Simulation summary

LuZrN2 (R-3m) was studied in MACE-MPA-0 (machine-learned potential), where its formation energy from the elements equals -1.87 eV atom⁻¹.
SrScCuTe3 (P21/m) was studied in rVV10 (remark: doubtful: it includes the strain energy of another functional's geometry), where its formation energy from the elements equals -1.07 eV atom⁻¹.
Within PBEsol, VPd (P4/mmm) is found to have a formation energy from the elements of -0.22 eV atom⁻¹.
W3SiGe5 (C2, No. 5) (shear strain of +3.6% between the [001] and [010] directions) was studied in PBEsol (remark: without LO-TO splitting), where its ω_max(Γ) equals 354 1/cm.